[r²SCAN-D4//ωB97X-D3(BJ)] reaction RhF(OH)(g) → RhF(g) + OH(g) (remark: not checked against measurements; an electronic state is unsure): dissociation energy at 0 K = 3.57 eV